Calculated properties

Crystal & Theory & Remark & Migration barrier of the pair of substitutional Ru and a vacancy on Rh sites (along [33-2]) [eV] \\
\hline
diffusion of Ru along the Σ11 (113)[1-10] symmetric tilt GB in fcc Rh & RPBE & the same calculation in r2SCAN missed its lab check; not relaxed in its magnetic state & 1.91 \\